1. amorphous InGaZnO4 cooled from the melt at 3 K/ps, O atom (bonded to 3 In and 1 Ga at 1.94 to 2.24 Å), defect-free, quenched sample 4: r2SCAN meta-GGA (remark: such values missed their lab check; a learned potential made the glass) C_Q(¹⁷O) 1.38 MHz, ηQ 0.23
2. amorphous In-Ga-Zn-O (In:Ga:Zn = 2:1:1), O atom (bonded to 2 Ga and 1 Zn; to 1 In, 2 Ga and 1 Zn without the defect; 2.75 Å from the defect) at an O vacancy holding one H (charge +1; as H on metal; the missing O was bonded to 2 Ga and 1 Zn; nearest metals Ga at 1.9 Å, Zn at 1.9 Å, Ga at 2.4 Å, Ga at 2.4 Å and Ga at 3.4 Å): r2SCAN meta-GGA (remark: such values missed their lab check; a learned potential made the glass) C_Q(¹⁷O) -3.36 MHz, ηQ 0.69
3. amorphous ternary oxide containing indium and zinc in a mole ratio of 1 to 3, O atom (bonded to 1 In and 3 Zn; 2.93 Å from the defect) at an O vacancy holding one H (charge -1; as H on metal; the missing O was bonded to 1 In and 3 Zn; nearest metals Zn at 1.5 Å, Zn at 1.8 Å, In at 2.0 Å, Zn at 2.5 Å and Zn at 3.1 Å): HSE06 on r2SCAN geometries (remark: such values missed their lab check; a learned potential made the glass; it may ionize in a larger cell; metals trap two of the electrons, and in HSE06 such forms are almost never as stable as charge +1) C_Q(¹⁷O) -1.23 MHz
4. Ga2O3 (amorphous), O atom (bonded to 3 Ga; 2.46 Å from the defect) at an O vacancy holding one H (charge -1; as H on metal; the missing O was bonded to 3 Ga; nearest metals Ga at 1.3 Å, Ga at 1.6 Å, Ga at 2.6 Å, Ga at 3.5 Å and Ga at 3.5 Å): r2SCAN meta-GGA (remark: such values missed their lab check; a learned potential made the glass; metals trap two of the electrons, and in HSE06 such forms are almost never as stable as charge +1) C_Q(¹⁷O) 4.39 MHz, ηQ 0.56